Computed values

crystal	space group	case	theory	remark	quadrupole coupling eQVzz/h of ²⁷Al [MHz]	net spin on the atom (in its Voronoi cell) [electrons]
α-aluminium oxide	R-3c, #167	complex formed by Al-site Hf and Al-site Hf, charge +1, spin 1/2, about D3 symmetry, nucleus: Al with 6 O at 1.81 to 2.00 Å, 2.92 Å from the atom with the most spin, mean of 6 alike	PBEsol on HSE06 geometries	-	2.35	0.002
wurtzite aluminum nitride	-	complex formed by N-site S and an Al vacancy defect, charge +1, spin 3/2, about Cs symmetry, nucleus: Al with 4 N at 1.88 to 1.90 Å, 1.9 Å from the atom with the most spin, mean of 2 alike	PBEsol on HSE06 geometries	the ground state is unsure	4.05	0.004